LDA run on SnW₂Se₃S₂Te in Cm (remark: doubtful: it includes the strain energy of another functional's geometry) finished: energy relative to the composition-weighted average of W₂SnS₅Te and W₂SnSe₅Te in their Cm forms = -2.181 meV atom⁻¹
r2SCAN+rVV10 run on SnW₂Se₄STe in Cm (remark: doubtful: the cell and its end members may not have kept one structure) finished: energy relative to the composition-weighted average of W₂SnS₅Te and W₂SnSe₅Te in their Cm forms = -8.196 meV atom⁻¹